Calculated properties

Compound, Theory, Result
oxidative addition of the H3Si–SiH3 bond to SiF(OH), CCSD(T) at the basis limit, insertion activation energy ΔE‡ 123.34 kJ/mol; energy of reaction -106.09 kJ/mol
"Li hopping along O-Si⁴⁺-O at a Si(001)/SiO2 interface, model B (around 22: Si-O-Si 150° and 152°) with charge +1", PET-MAD (a learned potential), ΔE of the hop -0.540 eV